With GGA-PBEsol, we obtain for In5AsSb4 [R3m] (remark: without LO-TO splitting) a highest optical phonon frequency at Γ of 203 cm⁻¹.
With r2SCAN meta-GGA, we obtain for Ta2Nb2CN [P3m1] ((0001)-plane biaxial strain: -2%) (remark: without LO-TO splitting) a highest optical phonon frequency at Γ of 658 cm⁻¹.
With PET-OMat-S (machine-learned potential), we obtain for alpha-tin monosulfide ((010)-plane biaxial strain: +2.4%) (remark: without LO-TO splitting) a highest optical phonon frequency at Γ of 275 cm⁻¹.
With PET-OMAD-S (machine-learned potential), we obtain for In2SnPb [I-4m2] (+2% uniaxial strain along [010]) (remark: doubtful: it relaxed to a cell whose proportions differ from the given one's by over 8%; without LO-TO splitting) a highest optical phonon frequency at Γ of 95 cm⁻¹.
With MACE-MPA-0 (machine-learned potential), we obtain for niobium disilicide [Cmcm] (ε_biax = +2.4% in the (001) plane, all other strains zero) (remark: without LO-TO splitting) a highest optical phonon frequency at Γ of 316 cm⁻¹.
With r2SCAN meta-GGA, we obtain for HgZn3S4 [Cm] (remark: without LO-TO splitting) a highest optical phonon frequency at Γ of 332 cm⁻¹.
With SevenNet-0 (machine-learned potential), we obtain for MoNiRu [P-6m2] (remark: without LO-TO splitting) a highest optical phonon frequency at Γ of 215 cm⁻¹.
Calculations on CaPtFeSi2 [I-4m2] with HSE06 hybrid DFT (remark: without LO-TO splitting) yield a highest optical phonon frequency at Γ of 417 cm⁻¹.
Calculations on TaW3 [Immm] (-2% biaxial strain in the (001) plane) with GGA-PBEsol (remark: without LO-TO splitting) yield a highest optical phonon frequency at Γ of 233 cm⁻¹.
Calculations on Hg2GeTe4 [I-4] ([001], [100] shear strain component = +2.25%) with HSE06 hybrid DFT (remark: without LO-TO splitting) yield a highest optical phonon frequency at Γ of 238 cm⁻¹.
With r2SCAN meta-GGA, we obtain for MnRh2Ga [Fm-3m] (uniaxially strained by +0.75% along [001]) (remark: without LO-TO splitting) a highest optical phonon frequency at Γ of 244 cm⁻¹.
Calculations on Hf3TiC4 [I4/mmm] with GGA-PBEsol (remark: without LO-TO splitting) yield a highest optical phonon frequency at Γ of 671 cm⁻¹.
With r2SCAN meta-GGA, we obtain for CaPb2WO6 [C2/m] (remark: without LO-TO splitting) a highest optical phonon frequency at Γ of 805 cm⁻¹.
With HSE03+SOC, we obtain for SrCaZr2O6 [Imm2] (on the lattice of SrCaTi2O6) (remark: without LO-TO splitting) a highest optical phonon frequency at Γ of 954 cm⁻¹.
Calculations on BaSrLu2Se6 [Cm] (at the lattice parameters of BaSrSc2Se6) with GGA-PBEsol (remark: without LO-TO splitting) yield a highest optical phonon frequency at Γ of 223 cm⁻¹.
With GGA-PBEsol, we obtain for silver aluminum telluride [Pmn21] (remark: without LO-TO splitting) a highest optical phonon frequency at Γ of 349 cm⁻¹.